Task: estimate the r2SCAN+rVV10 result for hexafluorobutadiene adsorbed on Ru(0001), with a quarter layer of O in hcp hollows (2×2) (adsorbed as the whole molecule, 0.99 per square nanometre) (remark: at best metastable, as a reacted form is lower in r2SCAN+rVV10; a bond of the surface opens).
Answer: Q_Bader(adsorbate), net -0.06 e and Φ(with adsorbate) − Φ(without adsorbate) 0.61 eV

Task: estimate the LAK ΔSCF on r2SCAN geometries result for a Ga atom (with a share of the trapped electrons; neighbours O at 1.89, 1.97 and 2.03 Å; nearest metal Zn at 2.46 Å; 2.71 Å from the defect) at interstitial H (charge -1; as a hydroxyl; nearest metals In at 2.6 Å, In at 2.6 Å, Ga at 2.7 Å, Ga at 2.8 Å and In at 2.8 Å) in underdense amorphous InGaZnO4 of density 5.24 g/cm³ (remark: not checked against measurements; a learned potential made the glass; metals trap two of the electrons, and in HSE06 such forms are almost never as stable as charge +1; without the cell's charged background, about 0.2 eV higher per unit of positive charge).
Answer: core-electron binding energy shift ΔCEBE of Ga 2p from the Ga mean in the defect-free film -0.37 eV

Q: What does DFT (PBEsol) give for interstitial Ga diffusion in low quartz (silicon dioxide) (path: the lowest for long-range travel along one line, charge +1) (remark: not checked against measurements)?
A: The minimum eigenvalue of ΔPij = Pij(saddle) − ⟨Pij(ground state)⟩, averaged over orientations, P being the elastic dipole tensor (positive for expansion) is -3.6 eV, the middle principal value of the elastic dipole difference between the transition state and the orientational average of the ground state, positive for expansion is 0.5 eV and the maximum eigenvalue of the elastic dipole difference P_saddle − ⟨Pgs⟩, with ⟨ ⟩ the average over orientations (positive = expansive) is 3.5 eV.

Q: What does RPBE on rescaled rev-vdW-DF2 geometries give for the Mo3Si(110) slab containing one Si_Mo antisite defect 2.4 Å from its Si-terminated surface (remark: the same calculation in rev-vdW-DF2 missed its lab check on pure metals)?
A: The E_f(Si_Mo) with respect to solid Si and Mo is 0.92 eV and the E_seg (vs. equivalent site 4.1 Å deep, negative when this site is preferred) is -0.10 eV.

Task: estimate the r2SCAN+rVV10 result for a surface Si atom (bonded to 3 Si, and to O of the adsorbate; 0.4 Å below the adsorbate-free surface's top heavy atom) beside intact adsorbed W(CO)6 on bare Si(100) in the p(2×2) buckled-dimer reconstruction (surface concentration Γ = 0.85 nm⁻²) (remark: at best metastable, as a reacted form is lower).
Answer: shortest Si–Si bond length 2.35 Å, maximum Si–Si bond length 2.40 Å and silicon–oxygen bond distance to the adsorbate 1.95 Å

Q: What does HSE06 ΔSCF on r2SCAN+rVV10 geometries give for a C atom (bonded to O and 2 C, and to O of the surface) of intact adsorbed hexafluoroacetylacetone (enol) on (-111)-oriented monoclinic HfO2 after surface hydroxylation (2.3 × 10¹⁴ terminal and 2.3 × 10¹⁴ bridging OH groups/cm²) (surface concentration Γ = 0.76 nm⁻²) (remark: not checked against measurements; at best metastable, as a reacted form is lower; a bond of the surface opens)?
A: The C 1s core-level shift (CLS) with respect to the C atom of the free Hhfac molecule that is bonded to O and 2 C and lies 1.31, 1.36 and 1.52 Å from its heavy neighbours is -0.18 eV.